Al1 Ga1 O2 Sc6 (No. 69) (-0.5% uniaxial strain along [010]) was studied in HSE06 hybrid DFT, where its density of states within about 0.2 eV of the Fermi level equals 0.410 states/eV per atom, its energy relative to the unstrained cell equals 0.246 meV/atom and its uniaxial stress, positive in tension equals -0.990 GPa. In1 Pt1 Si1 (No. 129) (+0.75% uniaxial strain along [110]) was studied in TM, where its density of states within about 0.2 eV of the Fermi level equals 0.318 states/eV per atom. Within DFT (PBEsol), ordered NiSi0.25Ge0.75 (No. 6) (+1.5% biaxial strain in the (010) plane) is found to have a density of states within about 0.2 eV of the Fermi level of 0.285 states/eV per atom and a mean in-plane stress, positive in tension of 2.365 GPa. Au1 Ga1 Te2 (No. 166) (on the lattice of ScAuTe2) was studied in DFT (PBEsol), where its density of states within about 0.2 eV of the Fermi level equals 0.542 states/eV per atom and its mean Fermi velocity equals 8.211 10⁵ m/s. Co4 Ni1 Pt1 (No. 187) was studied in DFT (PBEsol), where its density of states within about 0.2 eV of the Fermi level equals 0.797 states/eV per atom, its spin polarisation near the Fermi level equals -59.22 %, its largest spin moment on one atom equals 1.734 μB and its orbital moment of the most magnetic element equals 0.076 μB. Within BLYP, Co2 Ni1 Pd1 Pt4 (No. 38) is found to have a density of states within about 0.2 eV of the Fermi level of 1.339 states/eV per atom, a spin polarisation near the Fermi level of -56.86 % and a largest spin moment on one atom of 1.917 μB. Mg2Ti4CN (P-3m1) (-3% uniaxial strain along [0001], other dimensions held) was studied in SCAN, where its density of states within about 0.2 eV of the Fermi level equals 0.600 states/eV per atom. Ge1 Ni1 Ta1 (No. 129) was studied in DFT (PBEsol), where its density of states within about 0.2 eV of the Fermi level equals 0.782 states/eV per atom and its energy relative to the Pnma structure equals 65.14 meV/atom. Co1 La2 Pb4 Ru3 (No. 115) was studied in HSE12s, where its density of states within about 0.2 eV of the Fermi level equals 0.414 states/eV per atom. Within r2SCAN meta-GGA, ordered W0.5Mo0.5Pd2 (No. 123) is found to have a density of states within about 0.2 eV of the Fermi level of 0.719 states/eV per atom. ordered MnSe0.5Te0.5 (No. 59) (on the lattice of Cd2SeTe) was studied in rSCAN, where its density of states within about 0.2 eV of the Fermi level equals 0.079 states/eV per atom, its spin polarisation near the Fermi level equals 99.52 % and its largest spin moment on one atom equals 4.535 μB. Within WC, Ca1 In2 Ir2 (No. 139) (+3% uniaxial strain along [001], other dimensions held) is found to have a density of states within about 0.2 eV of the Fermi level of 0.480 states/eV per atom. Ta6FeAlGa (P-6) (+1% uniaxial strain along [0001]) was studied in optB86b-vdW, where its density of states within about 0.2 eV of the Fermi level equals 0.593 states/eV per atom. Within DFT-LDA, Ag1 Mn1 Te2 (No. 160) (remark: not the ground state) is found to have a density of states within about 0.2 eV of the Fermi level of 0.757 states/eV per atom, a mean Fermi velocity of 2.384 10⁵ m/s, a spin polarisation near the Fermi level of -32.93 % and a largest spin moment on one atom of 2.300 μB. SnTe2 (tin ditelluride) (No. 186) (+3% uniaxial strain along [0001], other dimensions held) was studied in rev-vdW-DF2, where its density of states within about 0.2 eV of the Fermi level equals 0.593 states/eV per atom, its energy relative to the unstrained cell equals 4.716 meV/atom and its uniaxial stress, positive in tension equals 1.481 GPa. Within HSE06 hybrid DFT, Mo1 Se4 Te2 V2 (No. 187) is found to have a density of states within about 0.2 eV of the Fermi level of 0.173 states/eV per atom, a spin polarisation near the Fermi level of 38.28 % and a largest spin moment on one atom of 1.359 μB. Within r²SCAN+rVV10, ordered W3Se0.5S1.5 (No. 38) is found to have a density of states within about 0.2 eV of the Fermi level of 0.671 states/eV per atom. Within OFR2, PdAu2InBi (P3m1) is found to have a density of states within about 0.2 eV of the Fermi level of 0.437 states/eV per atom. YbPt5 (P6/mmm) was studied in TPSS (remark: doubtful: the average over energy may be far from the value at the Fermi level itself, and can even change the other way), where its density of states within about 0.2 eV of the Fermi level equals 0.591 states/eV per atom. Within DFT (PBEsol), VRh (P4/mmm) (+3.38% shear strain between [110] and [001]) is found to have a density of states within about 0.2 eV of the Fermi level of 1.078 states/eV per atom, a mean Fermi velocity of 4.401 10⁵ m/s, an energy relative to the unstrained cell of 6.587 meV/atom and a shear stress of 4.610 GPa. Within r2SCAN meta-GGA, Pt3Ni4Cu (I4/mmm) is found to have a density of states within about 0.2 eV of the Fermi level of 1.113 states/eV per atom, a spin polarisation near the Fermi level of -70.55 % and a largest spin moment on one atom of 0.862 μB. Within HSE06 hybrid DFT, Ag1 Cu2 Ru1 (No. 10) is found to have a density of states within about 0.2 eV of the Fermi level of 0.203 states/eV per atom and a mean Fermi velocity of 9.384 10⁵ m/s. Within DFT (PBEsol), Ni3Pd3InSn (Pm) (-1% biaxial strain in the (010) plane) is found to have a density of states within about 0.2 eV of the Fermi level of 0.827 states/eV per atom, an energy relative to the unstrained cell of 2.806 meV/atom and a mean in-plane stress, positive in tension of -3.118 GPa. Within r2SCAN meta-GGA, La2Ir3NiP4 (P-4m2) (+3.6% shear strain between [110] and [001]) (remark: doubtful: the cells may differ in a second way, such as a distortion that only some of them made, so their differences needn't come from the stated change) is found to have a density of states within about 0.2 eV of the Fermi level of 0.539 states/eV per atom, an energy relative to the unstrained cell of 5.617 meV/atom and a shear stress of 3.124 GPa. Within WC, Al3 Co1 Cu1 (No. 107) is found to have a density of states within about 0.2 eV of the Fermi level of 0.523 states/eV per atom. Ga5 Mn4 Ni1 (No. 123) was studied in DFT (PBEsol), where its density of states within about 0.2 eV of the Fermi level equals 0.480 states/eV per atom, its spin polarisation near the Fermi level equals -27.00 % and its largest spin moment on one atom equals 2.459 μB. Within DFT (PBEsol), a 2D sheet of Pt1 Se2 Ta1 Te2 is found to have a density of states within about 0.2 eV of the Fermi level of 0.548 states/eV per atom. Within r²SCAN-L, NiZn7 (Fm-3m) (-3.6% biaxial strain in the (111) plane, other dimensions held) is found to have a density of states within about 0.2 eV of the Fermi level of 0.246 states/eV per atom. Within DFT-LDA, MgPd2Ag (Fm-3m) is found to have a density of states within about 0.2 eV of the Fermi level of 0.183 states/eV per atom and a mean Fermi velocity of 9.807 10⁵ m/s. Heusler FeCo2Ga (+1.6% biaxial strain in the (001) plane) was studied in DFT-LDA, where its density of states within about 0.2 eV of the Fermi level equals 0.374 states/eV per atom, its mean Fermi velocity equals 4.813 10⁵ m/s, its spin polarisation near the Fermi level equals 23.38 % and its largest spin moment on one atom equals 2.665 μB. Al2 Cu2 Pd2 Ti1 Zr1 (No. 115) was studied in r²SCAN-L, where its density of states within about 0.2 eV of the Fermi level equals 0.468 states/eV per atom. YZnGa2 (P4/nmm) (on the lattice of YZnSn2) was studied in DFT (PBEsol), where its density of states within about 0.2 eV of the Fermi level equals 0.672 states/eV per atom.